Q: What does DFT-PBEsol give for CuAl2SeTe3 (P1)?
A: The N(E) within ~0.2 eV of EF is 0.611 states/eV per atom.

Task: estimate the DFT-r2SCAN result for zirconium dialuminide (P6/mmm) (uniaxial strain ∥ [1-100]: -3%).
Answer: N(E) within ~0.2 eV of EF 0.344 states/eV per atom, mean magnitude of the group velocity on the Fermi surface 6.944 10⁵ m/s and σ (uniaxial, tension positive) -6.390 GPa

Task: estimate the MS2 result for VCr2 (Fd-3m).
Answer: N(E) within ~0.2 eV of EF 1.207 states/eV per atom

Q: What does LDA (VWN) give for WFe3Si2 (P4/mmm)?
A: The N(E) within ~0.2 eV of EF is 0.545 states/eV per atom.

Q: What does DFT-r2SCAN give for MgScPdNi (F-43m)?
A: The N(E) within ~0.2 eV of EF is 0.623 states/eV per atom, the mean magnitude of the group velocity on the Fermi surface is 5.619 10⁵ m/s, the Drude ħω_p (rms average over x, y and z) is 6.420 eV and the directionally averaged resistivity–mean free path product is 7.658 10⁻¹⁶ Ω m².

Q: What does SCAN give for InSnCu4 (F-43m) (lattice parameters set to InNbCu4 values)?
A: The N(E) within ~0.2 eV of EF is 0.229 states/eV per atom.

Task: estimate the PBEsol+SOC result for Fe2Pd (Cmmm).
Answer: N(E) within ~0.2 eV of EF 0.980 states/eV per atom, max. atomic spin moment ms 2.747 Bohr magnetons and largest magnitude of the atomic orbital moment μL 0.066 Bohr magnetons

Task: estimate the DFT-r2SCAN result for ErInCu4 (F-43m).
Answer: N(E) within ~0.2 eV of EF 0.545 states/eV per atom, near-EF spin polarization -80.79 % and max. atomic spin moment ms 2.903 Bohr magnetons